Calculated properties

Task: estimate the r2SCAN result for Na2CuCl4 (C2/m).
Answer: density 2.51 g/cm³, energy above competing phases 15 meV/atom and cohesive energy 3.11 eV/atom